First-principles data

LDA run on Cs2CaI3Cl (space group Immm, #71) finished: shear modulus (Hill average) = 5.71 GPa, Young's modulus (Hill average) = 15.57 GPa, highest zone-centre vibration of the computed cell = 298.4 cm⁻¹, Poisson's ratio (Hill average) = 0.362, longitudinal speed of sound in a polycrystal = 2.546 km/s, transverse speed of sound in a polycrystal = 1.185 km/s
PBEsol run on Ti2LiSb3 (space group P-4m2, #115) finished: lowest optical phonon at the zone centre (negative if imaginary) = 74.12 cm⁻¹, resistivity from phonons at 300 K (in the basal plane) = 68.67 μΩ cm, resistivity from phonons at 300 K (along c) = 108.8 μΩ cm, electron-phonon coupling constant λ = 0.429, electrons' mean free path at 300 K = 2.949 nm
PBEsol run on Zr3WSi2 (space group Fmm2) finished: density of states within about 0.2 eV of the Fermi level = 0.590 states/eV per atom, shear modulus (Hill average) = 106.4 GPa, Young's modulus (Hill average) = 262.5 GPa, Drude plasma energy (mean over directions) = 3.695 eV, resistivity times mean free path, ρλ (mean over directions) = 14.58 10⁻¹⁶ Ω m², Poisson's ratio (Hill average) = 0.234
r2SCAN run on Ba3ZnO4 (space group Cmmm, #65) finished: density = 5.824 g/cm³, mean distance to the nearest neighbour = 2.429 Å, lattice constant a = 7.388 Å, lattice constant b = 11.99 Å, lattice constant c = 3.484 Å, mean distance from Ba to its 6 nearest neighbours = 2.741 Å
PBEsol run on K4SSe (space group R-3m, #166) (remark: without LO-TO splitting) finished: highest zone-center phonon frequency = 177 cm-1
M06-SX run on YPb2SbO6 (space group C2/m, #12) finished: computed smallest direct gap = 3.783 eV
revTPSS run on KLaS2 (space group R-3m, #166), -3% strain applied along the [1-100] axis finished: energy relative to the unstrained cell = 5.486 meV/atom, uniaxial stress, positive in tension = -1.928 GPa
HSE06 run on Sr2LaFeO6 (space group Fm-3m, #225), fixed Ba2LaFeO6 cell (remark: doubtful: two programs disagree under PBEsol) finished: lowest optical phonon at the zone centre (negative if imaginary) = -144.7 cm⁻¹
PBEsol run on LiAlSn2O6 (space group R3) finished: lowest optical phonon at the zone centre (negative if imaginary) = 171.0 cm⁻¹, mean electronic relative permittivity = 4.157, long-wavelength refractive index (mean over directions) = 2.039, birefringence (extraordinary less ordinary index) = -0.011
LDA run on Sc2TeSe (space group P-6m2, #187), +4.5% strain applied along the [0001] axis finished: density of states within about 0.2 eV of the Fermi level = 0.847 states/eV per atom, mean Fermi velocity = 2.973 10⁵ m/s, uniaxial stress, positive in tension = 3.288 GPa
HSE06 run on HfZrMoAu (space group P4mm) finished: computed band gap = 0.0 eV
MS0 run on ZnAg6Al (space group P-6m2, #187), fixed MgAg6Al cell finished: density of states within about 0.2 eV of the Fermi level = 0.312 states/eV per atom